First-principles data

diffusion of the interstitial N along the Σ5 (310)[001] symmetric tilt grain boundary in CsCl-type IrAl was studied in RPBE (remark: not checked against measurements), where its segregation energy of the defect from the IrAl lattice interior (negative = trapped at the boundary) equals -2.54 eV.